DFT results

calcite-type InBO3 (R-3c) was studied in r2SCAN, where its calculated E_gap equals 3.57 eV. As measured, InBO3 (R-3c) has a band gap of 5.3 eV (calcite type, powder).